crystal & symmetry & method & result \\
\hline
Ca5Hg3 & I4/mcm & r²SCAN & bulk modulus K 32 GPa \\
orthorhombic HfNb$_{2}$Ga & Cmcm, No. 63 & r²SCAN & unscreened Drude plasma energy 4.29 eV; smallest eigenvalue of the unscreened plasma frequency tensor 3.06 eV; position of the lowest plasmon resonance 18.94 eV; plasmonic quality factor −ε$_{1}$/ε$_{2}$ at 633 nm 0.18; solar absorptance α$_{s}$ (opaque) 37 %; visible light transmission (VLT) through a 10 nm film 22 % \\
orthorhombic CrCoIr$_{2}$ & Pmmn, No. 59 & r²SCAN & formation enthalpy -0.1 eV per atom \\
Tl3Ce2YS6 & C2/m & HSE06 & calculated lowest direct bandgap 2.70 eV \\